First-principles data

[DFT (r2SCAN)] CuBiSCl2 [Cmcm]: CBM effective mass = 0.46 m₀
[revPBE+D3(BJ)] ordered Ga0.5Al0.5P [R3m, #160], at 3 GPa (remark: doubtful: the k-points may have missed a band edge, or a crossing of bands): CBM effective mass = 0.38 m₀
[revTPSS] Li2GeTeO6 [R3]: CBM effective mass = 0.51 m₀
[DFT (PBEsol)] SnTi2O6 [C2, #5], biaxially strained by +2% in the (001) plane (remark: doubtful): CBM effective mass = 1.60 m₀
[DFT (r2SCAN)] bismutocolumbite (bismuth niobate), sheared by +4.5% between the [100] and [010] axes (remark: doubtful): CBM effective mass = 1.10 m₀
[DFT (LDA)] PbGeO2 [Cm, #8]: CBM effective mass = 0.54 m₀
[PBE+D3(BJ)] CsSrBr3 [P1], at 2 GPa: CBM effective mass = 0.36 m₀
[DFT (PBEsol)] YScGaN3 [Imm2], +1.5% biaxial strain in the (001) plane (remark: doubtful): CBM effective mass = 0.35 m₀
[GFN1-xTB (tight binding)] ordered MoSe0.5S1.5, atomically thin sheet, +2.4% uniaxial strain along the shortest lattice vector, other dimensions fixed: CBM effective mass = 0.53 m₀
[r2SCAN+D3(BJ)] mercurous bromide [I4/mmm, #139], uniaxial [100] strain of +1.6%: CBM effective mass = 0.35 m₀
[DFT (PBEsol)] La2ScAl3O9 [Cmmm]: CBM effective mass = 0.87 m₀
[DFT (r2SCAN)] Al6GaP7 [Cm, #8] (remark: doubtful): CBM effective mass = 0.33 m₀
[DFT (r2SCAN)] ordered Ge0.5Si0.5O2 [P-3m1, #164]: CBM effective mass = 0.50 m₀
[DFT (PBE)] ordered In0.5Sc0.5N [P3m1, #156]: CBM effective mass = 0.20 m₀
[DFT (r2SCAN)] Cu2Se [Pn-3m]: CBM effective mass = 0.35 m₀
[DFT (PBE)] Mg6SnZnSe8 [C2/m], -3% biaxial strain in the (001) plane, other dimensions held (remark: doubtful: the gap is so narrow that the bands may be inverted): CBM effective mass = 0.28 m₀